Simulation summary

Crystal; Space group; Functional; Result
B2AsP; No. 122; r2SCAN+rVV10; "mass density 4.21 g/cm³; signed distance to the hull of all other phases (positive above) 9 meV atom⁻¹; cohesive energy 5.11 eV per atom"
La6Ba2Sb7; No. 225; DFT (r2SCAN); "mass density 5.51 g/cm³; signed distance to the hull of all other phases (positive above) 212 meV atom⁻¹; cohesive energy 4.28 eV per atom; electronic DOS g(EF) 0.09 per eV per atom"